Within r2SCANh, cubic SrTiO3 in Pm-3m is found to have a magnetic moment of 0.00 μ_B/atom.

Within r2SCAN+rVV10, tetragonal GaHg2CuS4 in I-4, tetragonal is found to have a mass density of 6.35 g cm⁻³, an E_compound − E_competing phases of 20 meV atom⁻¹ and a crystal binding energy relative to isolated atoms of 3.08 eV per atom.